Computed values

## Al3SbAs2 (P3m1), -1.5% biaxial strain in the (0001) plane
MACE-MPA-0 (machine-learned potential) results
lowest optical phonon frequency at Γ (imaginary shown as negative): 55.67 cm⁻¹

## ReSSe (No. 164)
PBE+D3(BJ) results
lowest optical phonon frequency at Γ (imaginary shown as negative): 24.37 cm⁻¹